Compound, Symmetry, System, Functional, Remark, Result
MgScHfFe(110) surface, "P4mm, #99", thickness t = 4.3 Å, PBEsol+DMFT, -, largest long-lived d-shell local moment in the paramagnetic state 0.214 μ_B; largest equal-time local magnetic moment of any d shell 1.740 μ_B; m*/m_band 1.123
WVS₃Te, "P3m1, #156", -, PBEsol+DMFT, -, largest long-lived d-shell local moment in the paramagnetic state 0.672 μ_B; largest equal-time local magnetic moment of any d shell 1.919 μ_B
IrNi₈, "I4/mmm, #139", -, PBEsol+DMFT, -, largest long-lived d-shell local moment in the paramagnetic state 0.290 μ_B; largest equal-time local magnetic moment of any d shell 1.051 μ_B
TiMn2Pt, P4/mmm, -, PBEsol+DMFT, -, largest long-lived d-shell local moment in the paramagnetic state 3.048 μ_B; largest equal-time local magnetic moment of any d shell 3.338 μ_B
3C-AlN, -, "Pd at the Al position, on 1 of 27 sublattice sites", PBEsol+DMFT, -, largest long-lived d-shell local moment in the paramagnetic state 1.008 μ_B; largest equal-time local magnetic moment of any d shell 1.359 μ_B
MnCo₂Ge, "Fm3̄m, #225", "Cr at the Mn position, Cr doping level: 12.5%", PBEsol+DMFT, -, largest long-lived d-shell local moment in the paramagnetic state 3.377 μ_B; largest equal-time local magnetic moment of any d shell 3.563 μ_B
ZrNbAl₄, "F4̄3m, #216", -, PBEsol+DMFT, -, largest long-lived d-shell local moment in the paramagnetic state 0.086 μ_B; largest equal-time local magnetic moment of any d shell 1.745 μ_B
Sr₂MnFeO₆, "P4/mmm, #123", -, PBEsol+DMFT, -, largest long-lived d-shell local moment in the paramagnetic state 3.594 μ_B; largest equal-time local magnetic moment of any d shell 3.777 μ_B
1T-VS₂, -, "Sb at the vanadium position, on 1 of 9 sublattice sites", PBEsol+DMFT, -, largest long-lived d-shell local moment in the paramagnetic state 0.593 μ_B; largest equal-time local magnetic moment of any d shell 1.912 μ_B
RbCrSe2, R3m, "(11-20) surface, 7.6 Å film", PBEsol+DMFT, -, largest long-lived d-shell local moment in the paramagnetic state 3.257 μ_B; largest equal-time local magnetic moment of any d shell 3.450 μ_B
LaYFe₂CGe₂, "Cm, #8", -, PBEsol+DMFT, -, largest long-lived d-shell local moment in the paramagnetic state 0.209 μ_B; largest equal-time local magnetic moment of any d shell 1.755 μ_B; m*/m_band 1.237
Sr₃ScCrO₆, "R3̄c, #167", "Ba at the Sr position, Ba doping level: 16.7%", PBEsol+DMFT, not the ground state, largest long-lived d-shell local moment in the paramagnetic state 2.884 μ_B; largest equal-time local magnetic moment of any d shell 3.040 μ_B